Calculations on Pb2SbAuTe5 [P3m1] with rev-vdW-DF2 yield a ΔE_f of -0.2 eV per atom. With PET-OMAD-S (machine-learned potential), we obtain for Zr3C2 [R3m] a ΔE_f of -0.8 eV per atom. Calculations on hexagonal PVSe4 [P-6m2] with MACE-MPA-0 (machine-learned potential) (remark: doubtful: it includes the strain energy of another functional's geometry) yield a ΔE_f of -0.2 eV per atom. Calculations on monoclinic ordered Zr0.25Hf0.75O2 [Cm] with r2SCAN (remark: doubtful: it includes the strain energy of another functional's geometry) yield a ΔE_f of -3.8 eV per atom. With SevenNet-0 (machine-learned potential), we obtain for orthorhombic In2GaP3 [Imm2] a ΔE_f of -0.3 eV per atom. Calculations on pyrite-type OsTe2 with PBEsol yield a ΔE_f of -0.1 eV per atom. With PBEsol, we obtain for monoclinic Li4NbAg3O8 [C2/m] a ΔE_f of -1.3 eV per atom. With r2SCAN, we obtain for orthorhombic Na2YTe2F [Cmmm] (remark: doubtful: it includes the strain energy of another functional's geometry) a ΔE_f of -1.9 eV per atom. With PBE, we obtain for monoclinic Cd3Te3O10 [P2_1] (remark: doubtful: it includes the strain energy of another functional's geometry) a ΔE_f of -0.9 eV per atom. Calculations on hexagonal WSe3 [P6/mmm] with PBE yield a ΔE_f of 0.2 eV per atom. Calculations on tetragonal Cu2MnGaTe4 [I-4] with PET-OMat-S (machine-learned potential) yield a ΔE_f of -0.2 eV per atom. Calculations on trigonal CaBe2As2 [P-3m1] with r2SCAN (remark: doubtful: it includes the strain energy of another functional's geometry) yield a ΔE_f of -0.7 eV per atom. Calculations on tetragonal PrNi2Sb2 [P4/nmm] with PBE yield a ΔE_f of -0.6 eV per atom. With PBEsol, we obtain for hexagonal MgCo6P4 [P-6m2] a ΔE_f of -0.7 eV per atom. With MACE-MPA-0 (machine-learned potential), we obtain for cubic Ba2RuSnO6 [Fm-3m] a ΔE_f of -2.1 eV per atom. Calculations on AlB5P6 [P-6m2] with r2SCAN+rVV10 (remark: doubtful: it includes the strain energy of another functional's geometry) yield a ΔE_f of 0.3 eV per atom. Calculations on trigonal ScInGa2O6 [P-3m1] with PBEsol yield a ΔE_f of -2.3 eV per atom. Calculations on hexagonal ScNbTe4 [P-6m2] with r2SCAN+SOC (remark: doubtful: it includes the strain energy of another functional's geometry) yield a ΔE_f of -0.7 eV per atom. Calculations on tetragonal Ca2BiNbO6 [P4/mmm] with RPBE (remark: doubtful: it includes the strain energy of another functional's geometry) yield a ΔE_f of -2.1 eV per atom. Calculations on orthorhombic GaSbSe3 [Immm] with MACE-MPA-0 (machine-learned potential) yield a ΔE_f of -0.2 eV per atom. Calculations on hexagonal Hf3Al3C5 [P6_3/mmc] with rev-vdW-DF2 (remark: doubtful: it includes the strain energy of another functional's geometry) yield a ΔE_f of -0.7 eV per atom. With PBEsol, we obtain for wurtzite SiC (started as wurtzite) (remark: doubtful: it includes the strain energy of another functional's geometry) a ΔE_f of -0.3 eV per atom. Measurements on SiC (3C, F-43m) find a formation enthalpy of -62.7 kJ/mol (298 K). With r2SCAN, we obtain for orthorhombic LiCuCl2 [Pmn2_1] (remark: doubtful: it includes the strain energy of another functional's geometry) a ΔE_f of -1.3 eV per atom. Calculations on Cu3Au-type ZnPt3 with MACE-MPA-0 (machine-learned potential) yield a ΔE_f of -0.3 eV per atom. Calculations on BaO [P63/mmc] with PBE yield a ΔE_f of -2.5 eV per atom. As measured, BaO (cubic, Fm-3m) has a formation enthalpy of -558.1 kJ/mol (293 K). Calculations on monoclinic Cd6SSe2Te3 [C2] with PBE yield a ΔE_f of -0.4 eV per atom. With LDA, we obtain for tetragonal ordered GeHf0.5Ti0.5O3 [P4/mmm] (remark: doubtful: it includes the strain energy of another functional's geometry) a ΔE_f of -2.3 eV per atom. With PBE, we obtain for CrMoO6 [Cmmm] a ΔE_f of -1.5 eV per atom. With PBE, we obtain for Zr4ZnGeC2 [P-6m2] a ΔE_f of -0.7 eV per atom. With PET-MAD-S 1.6 (machine-learned potential), we obtain for PtPdSe4 [P21/c] (remark: doubtful: it includes the strain energy of another functional's geometry) a ΔE_f of -0.3 eV per atom. Calculations on cubic PbCaTiSnO6 [F-43m] with PBE yield a ΔE_f of -2.2 eV per atom. With PBE, we obtain for tetragonal Hf3GeO8 [P4/mmm] a ΔE_f of -2.8 eV per atom.